Crystal, System, Theory, Remark, Result
gas-phase reaction Si(CH3)3(OCH3) + SiH(OSiH3)3 → SiH(CH3)3 + Si(OCH3)(OSiH3)3, second reactant: a molecular model of a hydride; surface modeled: silica, ωB97X-D3(BJ), -, "bond length r(Si–O) (reactant 1, reacting bond) 1.66 Å; Mayer bond order of the first reactant's reacting silicon–oxygen bond 1.12; Hirshfeld charge of Si in the first reactant 0.43 e; Si–H interatomic distance for the bond undergoing reaction in the second reactant 1.47 Å; Mayer bond order of the reacting Si-H bond in the second reactant 0.97; Hirshfeld charge of the reacting Si atom in the second reactant 0.56 e"
Co(CH2CHCH2)(CO)3* → Co(CH2CHCH2)(CO)2* + CO* on Si-terminated CoSi2(111), -, RPBE//rev-vdW-DF2, "an adsorbed state has a lower form, perhaps behind a barrier; the reactant is unbound in this method, so this means little", transition-state energy relative to the adsorbed reactant 0.84 eV
HfO2 on the In-terminated (001) face of InP, O atom (bonded to 4 Hf at 2.17 to 2.28 Å; 1.7 Å into the amorphous HfO2 from the interface) in a stack, HSE06 ΔSCF, atoms' shifts narrowly missed their lab check; one small model of the interface, O 1s chemical shift from the average binding energy in the bulk-like region of the amorphous HfO2 -0.04 eV
gaseous RuFCl3, name: trichlorofluororuthenium, ωB97M-V//ωB97X-D3(BJ), not checked against measurements, vertical detachment energy of the anion 4.97 eV